Calculated properties

We ran transition-state theory on optB88-vdW//r²SCAN+rVV10 on the reaction HfCp(NMe2)3 → Hf(C5H5)(NMe2)2* + NMe2* (HfCp(NMe2)3 = (cyclopentadienyl)tris(dimethylamido)hafnium) at a full inhibitor layer of benzotriazole (bound by benzotriazole → C6H4N3* + ½ H2; 4.7 per nm²) on clean Cu(111) (at a gas pressure of 10 Pa, in a 1.48 nm² simulation cell) (remark: not checked against measurements; a surface atom is drawn up, over an unknown barrier; from a constrained structure, not a true saddle; the final products' energy is unknown; with estimated vibrations) and found that its log₁₀ of the net reaction rate per surface site (s⁻¹) at 150 °C, side reactions ignored is -37.7, its log₁₀ of the net reaction rate per surface site (s⁻¹) at 250 °C, side reactions ignored is -31.6 and its log₁₀ of the net reaction rate per surface site (s⁻¹) at 350 °C, side reactions ignored is -27.4.